Simulation summary

crystal	space group	case	functional	remark	result
CoSi2	Fm-3m	V in solid solution, chemical-potential range limited by precipitation of the pure elements or by vacancies forming spontaneously, without other compounds as competing phases	optB86b-vdW on r2SCAN geometries	not checked against measurements	Co-rich equilibrium activation enthalpy of interstitial diffusion, with its most stable site as the zero of energy 3.20 eV; Si-rich equilibrium activation enthalpy of interstitial diffusion, with its most stable site as the zero of energy 3.20 eV
wurtzite-structure AlN containing 8.33 at.% calcium and 8.33 at.% zirconium relative to total cations	-	biaxially strained (-2%) (0001) film, single Al40Ca4Zr4N48 SQS, coherent polarization reversal through the layered hexagonal phase	r2SCAN+rVV10	not checked against measurements	polarisation switching barrier 507.7 meV per formula unit; E_reversed − E_initial (dopants fixed in place) 18.1 meV per formula unit; spontaneous polarisation along c, taken as half the switched charge 133.0 μC/cm²
the reaction Mo(N(CH3)2)4* → Mo(CH3NCH2)(N(CH3)2)3* + H* on Mo(321) precovered with 5.4 Al per nm²	-	1.67 nm² cell	r2SCAN+rVV10//rev-vdW-DF2	the same calculation in rev-vdW-DF2 missed its lab check on clean surfaces' barriers	intrinsic activation energy of the surface step, from the adsorbed reactant 0.22 eV; transition-state energy relative to the gas-phase reactant -2.81 eV
Y-doped polar orthorhombic HfO2 (Pca2₁) with Y on 12.5% of cation sites and charge-compensating vacancies on 3.12% of O sites	-	(111) film, in-plane biaxial strain -2%, a single quasi-random Hf28Y4O62 configuration	r2SCAN+rVV10	-	average Bader charge per Y atom 2.24 e; average Bader charge per Hf atom 2.72 e; average Bader charge per O atom -1.37 e